According to PBE, Cl3 I1 Tl2 Zn1 (P2_1, No. 4) has an energy relative to the composition-weighted average of Tl2ZnI4 and Tl2ZnCl4 in their P21 forms of 10.44 meV atom⁻¹.